{"compound": "LaNbP2", "space_group": "R-3m", "method": "DFT-PBEsol", "elastic stiffness constant C13 [GPa]": 95.27, "elastic stiffness constant C33 [GPa]": 199.2, "elastic stiffness constant C44 [GPa]": 107.1, "Poisson's ratio (Voigt–Reuss–Hill average)": 0.269, "aggregate compressional wave velocity VP [km s⁻¹]": 5.894, "S-wave velocity of the polycrystalline material [km s⁻¹]": 3.313}
{"compound": "K5AgO2Po", "space_group": "P4/mmm, no. 123", "method": "DFT-PBEsol", "elastic stiffness constant C13 [GPa]": 14.78, "elastic stiffness constant C33 [GPa]": 47.88, "elastic stiffness constant C44 [GPa]": 7.55, "Poisson's ratio (Voigt–Reuss–Hill average)": 0.296, "aggregate compressional wave velocity VP [km s⁻¹]": 3.329, "S-wave velocity of the polycrystalline material [km s⁻¹]": 1.791}
{"compound": "LiCd2AlSe4", "space_group": "I-4, no. 82", "method": "DFT-HSE06", "elastic stiffness constant C13 [GPa]": 36.14, "elastic stiffness constant C33 [GPa]": 59.24, "elastic stiffness constant C44 [GPa]": 24.16, "Poisson's ratio (Voigt–Reuss–Hill average)": 0.318, "aggregate compressional wave velocity VP [km s⁻¹]": 3.869, "S-wave velocity of the polycrystalline material [km s⁻¹]": 1.998}
{"compound": "Cu2Al", "space_group": "I4/mmm, no. 139", "method": "SOGGA11", "elastic stiffness constant C13 [GPa]": 108.2, "elastic stiffness constant C33 [GPa]": 176.0, "elastic stiffness constant C44 [GPa]": 86.82, "Poisson's ratio (Voigt–Reuss–Hill average)": 0.388}